{"formula": "Ta_Si substitutional defect at the Σ11 (113) symmetric [11̄0]-tilt grain boundary in fluorite NiSi₂", "case": "1 solute atom per 0.72 nm²", "xc": "RPBE", "remark": "not checked against measurements; the cut leaves faces that lie above the crystal's plain ones", "Rice-Wang change in the work of separation per solute atom (negative if embrittling) (solute left where the cleavage finds it) [eV]": 2.09}
{"formula": "wurtzite AlN", "sg": "P63mc", "case": "B on Al's site next to Li on Al's site, charge -1, C1 symmetry", "xc": "RPBE at r2SCAN's lattice", "remark": "further local modes may be missing", "mean distance from B to 2 N neighbours (for the defect's B) [Å]": 1.619, "mean distance from Li to 3 N neighbours (for the defect's Li) [Å]": 1.956}
{"formula": "monoclinic hafnium oxide", "sg": "#14", "case": "Ti_Hf–Hᵢ complex, total spin moment of 0 μB in the +1 charge state and 1 μB in the 0 charge state, with a metastable structure in the +1 charge state", "xc": "HSE", "remark": "such values missed their lab check", "relaxation energy (charge +1, from the geometry of charge 0) [eV]": 1.02, "Huang Rhys factor (charge +1, from the geometry of charge 0)": 19, "effective phonon energy (charge +1, along the +1/0 configuration coordinate) [meV]": 47, "relaxation energy (charge 0, from the geometry of charge +1) [eV]": 1.06, "Huang Rhys factor (charge 0, from the geometry of charge +1)": 21, "effective phonon energy (charge 0, along the +1/0 configuration coordinate) [meV]": 45}
{"formula": "vitreous MgAl₂O₄", "case": "one triplet O2 molecule, energetically preferred site in one glass model, centered 2.29 Å from the nearest atom of the unperturbed network, closest approach O–Mg at 2.24 Å", "xc": "rev-vdW-DF2 on r2SCAN+rVV10 geometries", "remark": "not checked against measurements; a learned potential made the glass; bonds of the glass change; the search can miss sites where the gas takes an electron or reacts", "solution energy (from the free gas, negative if bound) [eV]": 0.37}
{"formula": "Bi₃SbTe₆", "sg": "#166", "case": "C_Te defect, at the 6c lattice site of an ordered alloy, surrounded by 3 bismuth atoms averaging 3.07 Å from the site", "xc": "DD-RSH-CAM", "remark": "a lower state may be missing; a further charge may be stable; this method missed its lab check", "highest stable charge [e]": 0.00, "lowest stable charge [e]": -2}
{"formula": "activated complex in the gas-phase addition reaction between CrO₂Cl₂ and NH₃ that gives Cr(NH₂O)(OH)Cl₂", "case": "spin multiplicity 1, reaction step 1/2", "xc": "ωB97X-D3(BJ)", "remark": "spin-contaminated", "H-N distance (bond that the reaction breaks) [Å]": 1.02, "H-N Mayer bond order (bond that the reaction breaks)": 0.93, "H-O distance (bond that the reaction forms) [Å]": 2.21, "H-O Mayer bond order (bond that the reaction forms)": 0.00, "N-O distance (bond that the reaction forms) [Å]": 3.91, "N-O Mayer bond order (bond that the reaction forms)": 0.00}
{"formula": "amorphous In-Ga-Zn-O (In:Ga:Zn = 3:2:1)", "case": "O atom (neighbours Ga at 1.93 Å (which has 4 O), Zn at 1.97 Å (4 O), Ga at 2.00 Å (4 O), In at 2.21 Å (5 O); 2.47 Å from the defect) at an O vacancy (charge +2; the missing O was bonded to 2 In, 1 Ga and 1 Zn; nearest metals Ga at 2.0 Å, In at 2.1 Å, Zn at 2.2 Å, In at 2.2 Å and In at 3.4 Å)", "xc": "r2SCAN with a full core hole", "remark": "such values missed their lab check; a learned potential made the glass", "shift of the onset of the O K-edge absorption (relative to the same atom without the defect) [eV]": 0.26, "shift of the centroid of the O K-edge absorption (relative to the same atom without the defect) [eV]": -0.08}
{"formula": "bare (100)-oriented MgO substrate", "case": "etch step SF4(g) → F (on 1 Mg) + SF3 (on 2 Mg and 1 O), with the surface's Mg-O parted (SF4 breaking its S-F bond), 1.41 nm² supercell", "xc": "r2SCAN+rVV10", "remark": "the saddle covers only a later part of the step; charges from the smooth valence density", "Bader charge of the reacting Mg atom at the transition state [e]": 1.68, "Bader charge of the reacting O atom at the transition state [e]": -1.37, "Bader charge of the reacting S atom at the transition state [e]": 2.33, "Bader charge of the reacting F atom at the transition state [e]": -0.83}
{"formula": "amorphous In-Zn oxide (In:Zn = 2:1)", "case": "96 O atoms, defect-free, quenched sample 3", "xc": "r²SCAN", "remark": "not checked against measurements; a learned potential made the glass", "mean initial-state O 1s binding-energy shift (of the 9 bonded to 2 In and 1 Zn, relative to the mean of all) [eV]": -0.21, "mean initial-state O 1s binding-energy shift (of the 14 bonded to 2 In and 2 Zn, relative to the mean of all) [eV]": 0.15, "mean initial-state O 1s binding-energy shift (of the 11 bonded to 3 In, relative to the mean of all) [eV]": -0.39, "mean initial-state O 1s binding-energy shift (of the 32 bonded to 3 In and 1 Zn, relative to the mean of all) [eV]": 0.10, "mean initial-state O 1s binding-energy shift (of the 20 bonded to 4 In, relative to the mean of all) [eV]": 0.06, "mean initial-state O 1s binding-energy shift (of the 3 bonded to 1 In and 2 Zn, relative to the mean of all) [eV]": -0.29}
{"formula": "gallium nitride (GaN)", "case": "Ca_Ga–S_N complex, net magnetization 1 μB (q = +1), 0 μB (q = 0)", "xc": "HISS + one-dimensional multiphonon theory with HSE06 coupling", "remark": "such values missed their lab check badly, and real capture can be far faster", "direct multiphonon capture cross-section at 300 K (hole capture at charge 0) [cm²]": 2.8e-14}
{"formula": "amorphous indium-gallium oxide (1:2 In:Ga)", "case": "O atom (bonded to 1 In and 3 Ga; to 1 In and 2 Ga without the defect; 3.77 Å from the defect) at interstitial H (charge -1; as a hydroxyl; nearest metals Ga at 2.3 Å, In at 2.5 Å, In at 2.5 Å, In at 2.8 Å and Ga at 3.1 Å)", "xc": "r²SCAN", "remark": "not checked against measurements; a learned potential made the glass; metals trap two of the electrons, and in HSE06 such forms are almost never as stable as charge +1; includes a lasting rearrangement of the glass; without the cell's charged background, about 0.2 eV higher per unit of positive charge; with the core hole its sign may differ", "initial-state O 1s binding-energy shift (relative to its element's mean in the defect-free film) [eV]": 0.38, "initial-state O 1s binding-energy shift (relative to the same atom without the defect) [eV]": 0.55}
{"formula": "the gas-phase ion-pair formation e⁻ + BCl2(iPr-amd) → BCl2⁻ + iPr-amd⁺ (rearranged) + e⁻", "case": "iPr-amd: N,N'-diisopropylacetamidinato", "xc": "ωB97M-V//ωB97X-D3(BJ)", "remark": "not checked against measurements", "thermochemical threshold energy at 0 K [eV]": 9.58}
{"formula": "an α-In2Se3-type monolayer of In2SeTe2 (Se-In-Te-In-Te from the bottom)", "case": "the polar form is the one with its fourfold metal below, in the reversed form with its fourfold metal above, on the polar form's lattice", "xc": "HSE06 on r2SCAN+rVV10 geometries", "remark": "not checked against measurements", "calculated band gap [eV]": 1.3}
{"formula": "hydroxylated α-cristobalite SiO₂(101) (single silanols, 4.9 OH/nm²)", "case": "band of the Si-O stretch of OH bonded to Hf and Si (one mode per cell) at the reacting site before the step O-HfCl3* + H2 → O-HfHCl2* + HCl (earlier: HfCl4 binds at O-H and loses Cl as HCl), 1.6 nm² supercell", "xc": "GGA-PBEsol", "mean length of the stretching bonds [Å]": 1.685}
{"formula": "SiH₃Cl(ads) → SiH₂Cl(ads) + H(ads) on C54 TiSi₂(111) (Si termination, C₆H₆ precoverage 1.7 nm⁻²)", "case": "1.82 nm² surface supercell", "xc": "rev-vdW-DF2", "remark": "this method missed its lab check on clean surfaces' barriers; a pose with a barely broken bond is lower; an adsorbed state may be short-lived", "activation barrier from the adsorbed reactant [eV]": 0.03}
{"formula": "indium phosphide (InP)", "case": "Cd_In–Si_In complex, charge 0, Cs symmetry, local vibrational mode: the 3rd highest of 8 found about its light atoms", "xc": "r²SCAN", "remark": "further local modes may be missing", "harmonic wavenumber [cm-1]": 403, "harmonic wavenumber (64-site cell, one k-point) [cm-1]": 404, "harmonic wavenumber (³⁰Si in place of ²⁸Si at the defect's Si) [cm-1]": 395}